{"formula": "Co2(SeO3)F2", "sg": "Pnma", "case": "at 600 K", "xc": "r²SCAN+U", "lattice thermal conductivity within one 100 nm grain (a) [W/(m K)]": 2.1, "lattice thermal conductivity within one 100 nm grain (b) [W/(m K)]": 3.0, "lattice thermal conductivity within one 100 nm grain (c) [W/(m K)]": 1.8}
{"formula": "Ba6Te5S", "sg": "C2/m", "case": "at 300 K", "xc": "r²SCAN+rVV10", "lattice thermal conductivity within one 100 nm grain (a) [W/(m K)]": 2.4, "lattice thermal conductivity within one 100 nm grain (b) [W/(m K)]": 2.0, "lattice thermal conductivity within one 100 nm grain (c) [W/(m K)]": 2.3}
{"formula": "EuMnSbF", "sg": "P4/nmm, no. 129", "case": "at a temperature of 300 K", "xc": "r²SCAN", "lattice thermal conductivity within one 100 nm grain (a) [W/(m K)]": 3.1, "lattice thermal conductivity within one 100 nm grain (b) [W/(m K)]": 3.1, "lattice thermal conductivity within one 100 nm grain (c) [W/(m K)]": 2.1}
{"formula": "CuSeO4", "sg": "Pnma", "case": "at 300 K", "xc": "r²SCAN", "lattice thermal conductivity within one 100 nm grain (a) [W/(m K)]": 2.3, "lattice thermal conductivity within one 100 nm grain (b) [W/(m K)]": 2.3, "lattice thermal conductivity within one 100 nm grain (c) [W/(m K)]": 1.8}